First-principles data

## RuO–acac bond cleavage in RuO(acac)*, leaving RuO* and acac*, on Ru(0001), acac: acetylacetonate
r2SCAN+rVV10//rev-vdW-DF2 results
remark: this method puts whole depositions too far uphill
ΔE of reaction with adsorbates at infinite separation: 0.16 eV

## CCHCHCCHO* → CCHCHCCO* + H* on Rh(211)
r2SCAN+rVV10//rev-vdW-DF2 results
remark: not checked against measurements; the slab's lower magnetic state isn't used
ΔE of reaction with adsorbates at infinite separation: -0.04 eV

## bare Mo(110), reaction [O]* + MoO2Cl2 → Cl* + [O]MoO2Cl* at a full inhibitor layer of pivalic acid (bound by tBuCOOH → C5H9O* + O* + ½ H2; 2.6 per nm²), 1.54 nm² cell
rev-vdW-DF2//r2SCAN+rVV10 results
remark: not checked against measurements
reaction energy from the separated reactants to the adsorbed products: -0.95 eV
reaction energy including product desorption, relative to the separated reactants: 3.08 eV

## MoO(NH3)Cl* dissociation to MoO(NH3)* and Cl* on the Mo/N termination of β-Mo2N(001)
optB88-vdW//rev-vdW-DF2 results
remark: this method puts whole depositions too far uphill
ΔE of reaction with adsorbates at infinite separation: 0.49 eV

## amorphous SiBCN with 8% H (modelled as Si28B24N54C8H10), reaction B-C + H2O → B-OH + H-C of one molecule with one B-C bond, mean over 3 typical bonds
PBE0-D3(BJ) on r2SCAN+rVV10 geometries results
remark: the same calculation in r2SCAN+rVV10 missed its lab check on reaction energies; the glass is a bond-switching model; this glass's gap and easiest reactions may be those of defects; many such bonds gave no path
overall reaction energy from the free gas molecule and guest-free glass to the product (negative if downhill): -0.26 eV

## a-TiO2 with an OH site density of 4.1 sites/nm², reaction O-H* + Ru(dmbd)(CO)3 → O-Ru(CO)3(dmbd·H)* (Ru(dmbd)(CO)3 = tricarbonyl(2,3-dimethylbutadiene)ruthenium), 1.46 nm² supercell
optB88-vdW//r2SCAN+rVV10 results
remark: not checked against measurements; one patch of a glass that a learned potential made
reaction energy from the separated reactants to the adsorbed products: -0.90 eV

## bare α-Al2O3(0001), reaction CCTBA → CO* + C11H10Co2O5* (dissociative adsorption), 1.37 nm² cell
rev-vdW-DF2//r2SCAN+rVV10 results
remark: not checked against measurements
reaction energy relative to the separated reactants: 0.17 eV
energy of the product at the best site found, relative to the separated reactants: -0.46 eV

## a-Si3N4 with 4.3 NH2/nm² and 4.3 NH/nm², reaction [C5H7O2]* + Hf(MeCp)2Me(OMe) → Me* + [C5H7O2]Hf(MeCp)2(OMe) (Hf(MeCp)2Me(OMe) = methoxo(methyl)bis(methylcyclopentadienyl)hafnium) at a full inhibitor layer of acetylacetone (enol) (bound by Hacac + NH2* → C5H7O2* + NH3; 3.4 per nm²), less one molecule per cell,, 1.16 nm² supercell
r2SCAN+rVV10 results
remark: not checked against measurements; its edge-sharing tetrahedra may be unusually reactive; one patch of a glass that a learned potential made; the slab has a lower form
reaction energy from the separated reactants to the adsorbed products: -1.69 eV
reaction energy including product desorption, relative to the separated reactants: -0.69 eV

## bare InAs (001) slab with a c(4×4)β surface reconstruction, reaction 2 As (top layer) → As2(g) + a dimer vacancy (desorption of a group V dimer) at the two atoms of one dimer (bare As and bare As), middle dimer in its block, cell area 1.48 nm²
RPBE//r2SCAN+rVV10 results
remark: not checked against measurements; for the first to leave a perfect terrace
E_rxn to fully separated products: 2.88 eV

## pristine W(110), reaction HfCpCl3 → Hf(C5H5)Cl2* + Cl* (HfCpCl3 = trichloro(cyclopentadienyl)hafnium) at a full inhibitor layer of (dimethylamino)trimethylsilane (bound by SiMe3(NMe2) → SiC5H14N* + ½ H2; 2.0 per nm²), less one molecule per cell,, 1.48 nm² supercell
r2SCAN+rVV10 results
remark: not checked against measurements
reaction energy from the separated reactants to the adsorbed products: -3.18 eV

## the reaction H2O* + I* → HI* + OH* on Al/Ir-terminated IrAl(110)
r2SCAN+rVV10//rev-vdW-DF2 results
remark: not checked against measurements
ΔE of reaction with adsorbates at infinite separation: 1.24 eV

## reaction Ti(CH3)* → Ti* + CH3* on Si-terminated C49-TiSi2(021) (axes a < c < b)
RPBE//rev-vdW-DF2 results
remark: this method puts whole depositions too far uphill
ΔE of reaction with adsorbates at infinite separation: -0.24 eV

## bond scission in CHCCHCHC* to give CHCHC* and CHC* on the N-terminated ε-TaN(10-11) slab
r2SCAN+rVV10//rev-vdW-DF2 results
remark: not checked against measurements
ΔE of reaction with adsorbates at infinite separation: -0.31 eV

## methylated amorphous SiO2 as a model for SiOCH, with 2.8 Si–CH3 nm⁻² and 1.4 OH nm⁻², reaction O-H* + SiH2(NEt2)2 → O-SiH(NEt2)2* + H2 (SiH2(NEt2)2 = bis(diethylamino)silane), 1.45 nm² supercell
optB88-vdW//r2SCAN+rVV10 results
remark: not checked against measurements; one patch of a glass that a learned potential made; the slab may have a lower form
reaction energy from the separated reactants to the adsorbed products: -2.17 eV
reaction energy including product desorption, relative to the separated reactants: -2.07 eV
E_des of the gaseous product: 0.10 eV

## dissociation of adsorbed C2H4 into 2 adsorbed CH2 on Si-terminated PtSi(011) (lattice parameters b < a < c)
RPBE//rev-vdW-DF2 results
remark: not checked against measurements
ΔE of reaction with adsorbates at infinite separation: 1.52 eV

## surface reaction CH3NCH_ads → CH2NCH_ads + H_ads on NiSi(010) terminated by both Ni and Si atoms (axis convention b < a < c)
rev-vdW-DF2 results
remark: not checked against measurements
ΔE of reaction with adsorbates at infinite separation: 0.08 eV

## dissociation of adsorbed CH3CH(CH3)NCH2 into adsorbed CH3CH(CH3)NCH and H on the Al/Ni-terminated NiAl(110) surface
RPBE//rev-vdW-DF2 results
remark: not checked against measurements
ΔE of reaction with adsorbates at infinite separation: -0.08 eV

## GeS2 (amorphous), reaction Ge-S + H2O → Ge-OH + H-S of one molecule with one Ge-S bond, scission of a representative 2.26 Å bond, with 4 S around the attacked germanium and 2 Ge subtending 82° at the leaving sulfur
r2SCAN on r2SCAN+rVV10 geometries results
remark: the same calculation in r2SCAN+rVV10 missed its lab check on reaction energies; a learned potential made the glass
overall reaction energy from the free gas molecule and guest-free glass to the product (negative if downhill): 0.27 eV

## conversion of adsorbed CH3CH(C)NCHC and adsorbed oxygen into adsorbed CH3C(C)NCHC and adsorbed OH on Ni(111)
rev-vdW-DF2 results
remark: not checked against measurements
ΔE of reaction with adsorbates at infinite separation: -0.26 eV

## scission of AlH(CH3)Br* into Al(CH3)Br* and H* on γ-TiAl(110) terminated by Al
optB88-vdW//rev-vdW-DF2 results
remark: this method puts whole depositions too far uphill
ΔE of reaction with adsorbates at infinite separation: -0.45 eV

## a-Ta2O5 with an OH site density of 4.7 sites/nm², reaction O-H* + Ru(chd)(CO)3 → O-Ru(CO)3(chd·H)* (Ru(chd)(CO)3 = tricarbonyl(1,3-cyclohexadiene)ruthenium), 1.27 nm² supercell
ωB97M-V//r2SCAN+rVV10 results
remark: not checked against measurements; one patch of a glass that a learned potential made; other bonds change too; the slab has a lower form
reaction energy from the separated reactants to the adsorbed products: -0.75 eV

## Si2N2O (amorphous), reaction Si-O + HF → Si-F + H-O of one molecule with one Si-O bond, one bond chosen for a low TS, 1.62 Å long, coordination 2 O + 2 N at the attacked Si and 2 Si at the leaving O, angle at that O 94°
rev-vdW-DF2 on r2SCAN+rVV10 geometries results
remark: the same calculation in r2SCAN+rVV10 missed its lab check on reaction energies; a learned potential made the glass; other bonds change too; the molecule splits at another bond first; the attacked bond doesn't fully break
overall reaction energy from the free gas molecule and guest-free glass to the product (negative if downhill): -0.74 eV

## elementary step MoO2Cl2* → MoO2Cl* + Cl* on Si-terminated MoSi2(10-11) (hexagonal phase)
r2SCAN+rVV10//rev-vdW-DF2 results
remark: this method puts whole depositions too far uphill
ΔE of reaction with adsorbates at infinite separation: -0.51 eV

## CH2OH(a) → CHOH(a) + H(a) on the (110) face of CsCl-prototype RuSi terminated by both Ru and Si
optB88-vdW//rev-vdW-DF2 results
remark: not checked against measurements
ΔE of reaction with adsorbates at infinite separation: 0.13 eV